{"formula": "O dangling bond (backed by two Al) with F in place of the O near the interface of amorphous Al2O3 on monolayer WSe2", "case": "1.3 Å into the amorphous Al2O3 from interface 1", "xc": "r2SCAN+rVV10", "remark": "one site in one model; the defect moves or rebonds away from this site; not checked against measurements", "passivation reaction energy (negative if exothermic) exchanging atoms with F2 molecules and O2 molecules (Fermi level at mid-gap of monolayer WSe2) [eV]": -0.86}